Simulation summary

Formula, Space group, System, Functional, Remark, Result
monoclinic Ni2PI, "Cm, #8", +1.2% biaxial strain in the (001) plane, PBE, -, longest I–neighbour distance in the first coordination sphere 2.527 angstrom; strain component in the direction normal to (001) -1.165 %
monoclinic CuKH2O2, "Pm, #6", -, PBEsol, -, calculated E_g 0.6 eV
trigonal CuCrSeTe, "P3m1, #156", -, PBEsol, -, volume 19 Å³ per atom
SrMg3Ni2O6, Cm, -, r2SCAN, -, magnetic moment 0.0 μB/atom
tetragonal Bi4Sb, "I4/mmm, #139", -, PET-OMAD-S (machine-learned potential), -, volume 29 Å³ per atom
trigonal SnCdCu2O4, "P-3m1, #164", at 20 GPa, r2SCAN, -, magnetic moment 0.1 μB/atom
Cu2InAlTe4, I-4, +2.4% uniaxial strain along [110], PET-OMAD-S (machine-learned potential), -, volume 29 Å³ per atom
monoclinic W3Ta2Ti, "P2/m, #10", +1.2% biaxial strain in the (100) plane, PET-MAD-S 1.6 (machine-learned potential), -, volume 17 Å³ per atom
rhombohedral HAsTe3, "R-3, #148", -, r2SCAN, doubtful: it includes the strain energy of another functional's geometry, formation energy 0.3 eV/atom
Li3AlGa2S3Se3, Cm, -, r²SCAN+D3(BJ), -, formation energy -1.1 eV/atom
orthorhombic WCdMg2Se6, "Imm2, #44", -, optB88-vdW, doubtful: it includes the strain energy of another functional's geometry, formation energy -0.4 eV/atom
trigonal ordered Ge0.25Si0.75C, "P3m1, #156", on the lattice of SnSi3C4, PBE, -, mean NN distance 1.960 angstrom; average of the 4 shortest interatomic distances from the Ge site 2.018 angstrom